Simulation summary

| compound | symmetry | case | method | remark | result |
|---|---|---|---|---|---|
| NbV2W3Mo6(010) | Cmmm | 4.7 Å thick film | MS-PBEl | doubtful: it includes the strain energy of another functional's geometry | γ_surf 3.7 J m⁻² |
| TiTe | P4/nmm | neutral Ti on the Te site (Ti_Te), 32 atoms/cell | rVV10 | - | density of states N(E) averaged over approximately EF ± 0.4 eV 0.830 states/eV per atom |
| Au12AgZn3 | P4/mmm | neutral interstitial Au (Au_i), pure-element reservoirs, 32-atom supercell | DFT (r2SCAN) | - | formation enthalpy 2.3 eV |
| Co2NiCu | I-4m2 | - | DFT (r2SCAN) | - | net magnetic moment μ 1.1 Bohr magnetons per atom |